Simulation summary

| Compound | Case | Method | Remark | Shortest Mo–Mo bond length [Å] | Maximum bond distance r_max(Mo–Mo) [Å] | Bond length between surface Mo and adsorbate Cl [Å] |
|---|---|---|---|---|---|---|
| clean Mo(110) surface | surface Mo atom (bonded to 10 Mo, and to Cl of the adsorbate; level with the adsorbate-free surface's top heavy atom; one of 9 alike) beside reacted GeCl4 (split into Ge (on Mo) and 4 × Cl (on Mo)), adsorbed at a surface density of 0.89 × 10¹⁴ per cm² | r2SCAN+rVV10 | other products may be lower | 2.64 | 3.16 | 2.56 |